Simulation summary

| Crystal | Space group | Functional | Remark | Result |
|---|---|---|---|---|
| TiMnGe | #62 | r²SCAN | - | maximum local magnetic moment 3.24 μB; volume magnetization μ_0M 0.00 T; absolute value of the spin polarization at E_F 0.00 %; energy gain of the FM state over the most stable alternative spin configuration -48.4 meV per magnetic atom |
| Mn₉Al | #129 | r²SCAN | - | maximum local magnetic moment 3.86 μB; volume magnetization μ_0M 0.00 T; absolute value of the spin polarization at E_F 0.00 % |
| CrVO₃ | #148 | HSE | - | maximum local magnetic moment 2.43 μB; volume magnetization μ_0M 0.00 T; energy gain of the FM state over the most stable alternative spin configuration -25 meV per magnetic atom |
| Ti₃AgAu₂Al₃ | #63 | r²SCAN | - | maximum local magnetic moment 0.83 μB; volume magnetization μ_0M 0.05 T; absolute value of the spin polarization at E_F 6 % |
| UCo₂Ge₂ | #139 | r²SCAN | - | maximum local magnetic moment 2.30 μB; volume magnetization μ_0M 0.04 T; absolute value of the spin polarization at E_F 11 %; energy gain of the FM state over the most stable alternative spin configuration -70 meV per magnetic atom |
| LaCu2O4 | C2/c | r2SCAN+U+rVV10 | the magnetic order is undecided | maximum local magnetic moment 0.63 μB; volume magnetization μ_0M 0.14 T; energy gain of the FM state over the most stable alternative spin configuration 1 meV per magnetic atom |
| La₄AlN₃ | #194 | r²SCAN | the magnetic order is undecided | maximum local magnetic moment 0.21 μB; volume magnetization μ_0M 0.00 T; absolute value of the spin polarization at E_F 0.00 %; energy gain of the FM state over the most stable alternative spin configuration 0.0 meV per magnetic atom |
| Cs₂MnSe₂ | #84 | r2SCAN+rVV10 | - | maximum local magnetic moment 4.19 μB; volume magnetization μ_0M 0.00 T; energy gain of the FM state over the most stable alternative spin configuration -126 meV per magnetic atom |